| compound | space group | method | theoretical polarization switching field [MV/cm] |
|---|---|---|---|
| orthorhombic CdBeSe2 | Pna2_1 | a switching path (energies and Berry phases in r²SCAN) | 37.3 |